| Compound | Symmetry | Method | Bulk modulus [GPa] |
|---|---|---|---|
| hexagonal ZrSe | P63/mmc | GGA-PBEsol | 131 |